Simulation summary

a (100)-oriented Mg5SnV12O36 surface (C2/m) was studied in r2SCAN, where its ionization energy equals 5.75 eV. ordered K0.5Na0.5BiSe2 (P2/m) was studied in G₀W₀@r²SCAN (with r²SCAN's spin-orbit coupling added), where its computed smallest direct gap from G0W0 with spin-orbit coupling equals 1.59 eV and its computed energy difference between the lowest direct and fundamental quasiparticle gaps (G₀W₀ including spin–orbit coupling) equals 0.22 eV. V9S11 (C2/m) was studied in r2SCAN (remark: the magnetic order is undecided), where its net magnetization equals 0.00 μB per atom. Within r2SCAN, the neutral point defect Vac_Gd in Sr6Gd12Al12O41 (Cm) (Gd-rich) is found to have a defect formation energy of 2.35 eV. Rb32AcTi7O31F (P1) was studied in r²SCANh, where its E_form equals -2.20 eV per atom. Within HSE06, Ga7Ti8IrO28 (P1) is found to have an E_form of -2.46 eV per atom. Within r²SCANh, Ga32As8P23N (I-42m) is found to have a net magnetization of 0.00 μB per atom. TlAl2S3 (P-3m1) was studied in r2SCAN, where its E_form equals -0.97 eV per atom. Sr4Zn4Ge19 (I-43m) was studied in r2SCAN, where its E_form equals -0.24 eV per atom. CsHf4Ti2Si10Te2 (Amm2) was studied in r²SCAN+rVV10, where its volume per atom equals 18.7 Å³ per atom. BaSnN2 (R-3m) was studied in r²SCAN+rVV10, where its calculated density equals 7.47 g/cc, its E_compound − E_competing phases equals 269 meV atom⁻¹ and its atomization energy per atom equals 4.10 eV per atom. Within r2SCAN, WSb6O12 (R-3) is found to have a calculated density of 4.75 g/cc, an E_compound − E_competing phases of 109 meV atom⁻¹ and an atomization energy per atom of 4.52 eV per atom. Within r2SCAN, Ba25SnF54 (P1) is found to have an incompressibility of 53 GPa. Within r2SCAN, a (10-10)-oriented Sc2TiCO2 surface (P6_3/mmc) is found to have a surface energy σ of 1.52 J/m^2. Within r2SCAN, ScHf5Pd16Si7 (Pmm2) is found to have a net magnetization of 0.00 μB per atom. Within r2SCAN, HfMo3C3 (Pm-3m) is found to have an incompressibility of 297 GPa. Mg2Ni3O8 (C2/m) was studied in r²SCAN+U, where its calculated density equals 4.68 g/cc and its E_compound − E_competing phases equals 74 meV atom⁻¹. Within HSE06, LiCaAs (P6_3mc) is found to have a computed bandgap of 1.58 eV. Dy2ScAlO6 (P21/c) was studied in r2SCAN, where its volume per atom equals 11.2 Å³ per atom. Within HSE06, CaUO4 (R-3m) is found to have a computed bandgap of 3.89 eV. Within r²SCANh, Be49C17N10 (F-43m) is found to have an E_form of -0.57 eV per atom. Within r2SCAN, NaBaZrSbO6 (P4_2/mmc) is found to have a calculated density of 5.77 g/cc, an E_compound − E_competing phases of 11 meV atom⁻¹ and an atomization energy per atom of 5.52 eV per atom. Within r²SCAN+rVV10, CaSO4 (P6_222) is found to have a Wulff-averaged surface energy of 0.56 J/m^2, a percentage of total facet area from the dominant form in the equilibrium morphology of 62 %, an equilibrium crystal shape (ECS) flatness of 1, an elongation of the Wulff shape of 1.59, a degree of sphericity of the equilibrium crystal habit of 0.89 and a formation energy of a 5 nm nanoparticle of -2.352 eV per atom. Ta(SeO3)F3 (R-3) was studied in r²SCAN+rVV10, where its E_form equals -2.40 eV per atom. Within r2SCAN, a (0001)-oriented Ba13W10O39 surface (R-3m) (remark: on (0001), next to O) is found to have a r2SCAN energy of H2 fragments coadsorbed on neighboring sites of 2.06 eV. Within r2SCAN, CaNiO3 (Pnma) is found to have a calculated density of 4.84 g/cc, an E_compound − E_competing phases of 100 meV atom⁻¹ and an atomization energy per atom of 4.86 eV per atom. KHC2O (P1) was studied in HSE06, where its computed minimum direct energy gap equals 0.64 eV. a (001)-oriented Na18Mg18RhSnBi16 surface (P4mm) was studied in r2SCAN, where its adsorption energy of the undissociated CH4 molecule with the r²SCAN meta-GGA equals -0.12 eV. Within r²SCAN+rVV10, CuAu2NbSe4 (P-42m) is found to have a computed bandgap of 0.88 eV. Cd2O(CO3) (Pnma) was studied in r2SCAN, where its E_form equals -1.37 eV per atom. The (110) surface of ScZrRu2 (Fm-3m) was studied in r2SCAN, where its vacuum work function equals 4.14 eV. Ba12TiO8(O2)6 (I4/mmm) was studied in HSE06, where its computed minimum direct energy gap equals 3.20 eV and its computed E_gap with SO coupling equals 2.84 eV.